Calculated properties

At the r2SCAN+rVV10 level, PbRuTeO6 [P-31c] shows a shear modulus of elasticity of 46 GPa and a Young's modulus of 121 GPa. According to r²SCAN, TiNi9Si2 [P4/mmm] has a formation enthalpy of -0.44 eV atom⁻¹. According to r2SCAN+U, KFe2(HSeO3)(SeO3)3 [P2] has a bulk elastic modulus of 44 GPa. According to r²SCAN, CoRhS3 [R-3] has a theoretical band gap Eg of 0.32 eV.